Simulation summary

PtPdCu6 (P4/mmm), Mn substituting for Pd, 1 in 4 by r2SCAN+rVV10 → density of states within about 0.4 eV of the Fermi level 0.342 states/eV per atom, spin polarisation near the Fermi level -7.44 %, net spin moment of the cell 4.735 μB, largest spin moment on one atom 4.122 μB
monoclinic Co5Ag3 intermetallic (P2/m), neutral carbon interstitial defect (C_i), 32-atom supercell by r2SCAN → density of states within about 0.4 eV of the Fermi level 0.695 states/eV per atom, spin polarisation near the Fermi level -59.68 %, net spin moment of the cell 35.37 μB, largest spin moment on one atom 1.981 μB
rhombohedral Sc2SbBi (R-3m), neutral scandium vacancy defect (Vac_Sc), 28-atom supercell by BEEF-vdW → density of states within about 0.4 eV of the Fermi level 0.339 states/eV per atom
tetragonal Zr12PdIn3 intermetallic (P4/mmm) by r2SCAN → density of states within about 0.4 eV of the Fermi level 0.977 states/eV per atom
hexagonal Nb4Co3 intermetallic (P6/mmm) by r2SCAN+rVV10 → density of states within about 0.4 eV of the Fermi level 0.999 states/eV per atom
rhombohedral Mn5Al8 intermetallic (R3m), copper atom occupying an aluminum lattice site (Cu_Al) (next to 8 Al and 4 Mn), substituted fraction x = 1/16 by r2SCAN (remark: doubtful) → density of states within about 0.4 eV of the Fermi level 0.507 states/eV per atom, spin polarisation near the Fermi level -36.32 %, largest spin moment on one atom 3.782 μB
monoclinic Sn4SiGe5 (Cm), bismuth atom occupying a tin lattice site (Bi_Sn) (site 2 of 4), substituted fraction x = 1/12 by r2SCAN → density of states within about 0.4 eV of the Fermi level 0.160 states/eV per atom
rhombohedral Hf3Ti2C2N3 (R-3m) by MVS → density of states within about 0.4 eV of the Fermi level 0.286 states/eV per atom